Calculated properties

## In5GaSb6 (space group C222, #21)
r2SCAN+D3(BJ) results
remark: doubtful: the gap is so narrow that the bands may be crossed or inverted
calculated band-gap energy: 0.13 eV

## BaPdIn (space group P-6m2, #187)
PBEsol results
density of states within about 0.2 eV of the Fermi energy: 0.786 states/eV per atom
average Fermi velocity: 4.595 10⁵ m/s
C11: 69.62 GPa
C12: 74.34 GPa
C13: 30.73 GPa
C33: 39.60 GPa

## ordered Ga0.2Al0.8As0.6P0.4 (space group R3m, #160)
HSE06 results
calculated smallest direct gap: 2.308 eV
hole effective mass mh* harmonically averaged over directions: 0.285 m_e

## La2ScInO6 (space group R-3, #148), with the lattice vectors of La2AlInO6
r2SCAN results
lowest zone-center optical phonon frequency (negative if imaginary): -65.40 1/cm

## Zn2PSe4 (space group I-42m)
r2SCAN+rVV10+SOC results
formation energy per atom: -0.35 eV atom⁻¹

## InAl3P2SbAs (space group Amm2), at 1.5 GPa
PET-MAD-S 1.6 (machine-learned potential) results
volume per atom: 23.9 A^3/atom

## La3ScS (space group Pm-3m)
LDA results
formation energy per atom: -0.64 eV atom⁻¹

## TiMoN (space group P4/nmm, #129)
PET-MAD-S 1.6 (machine-learned potential) results
formation energy per atom: -1.25 eV atom⁻¹

## orthorhombic Ti3Sn
r2SCAN results
formation energy per atom: -0.33 eV atom⁻¹

## CsRbSn2O3 (space group R-3m, #166), (10-10) biaxial strain, ε = -2.4%
r2SCAN results
E_strain: 5.481 meV per atom
⟨σ∥⟩ (tension positive): -1.523 GPa

## TaNb2AsBi2 (space group Imm2, #44)
SG4 results
formation energy per atom: 0.02 eV atom⁻¹

## Ba2N2Br (space group C2/c, #15), uniaxially strained by -2.4% along [100], zero transverse strain
r2SCAN results
avg. NN distance rNN: 2.201 angstrom
minimum first-shell coordination distance d_min of Br: 3.362 angstrom
largest Br–ligand distance in the first coordination shell: 3.403 angstrom